Within HSE06, Zn3IrAu2 in P4/mmm is found to have a ΔE$_{f}$ of -0.27 eV/atom.
Mo2CuRh in Pmm2 was studied in AM05, where its ΔE$_{f}$ equals 0.02 eV/atom.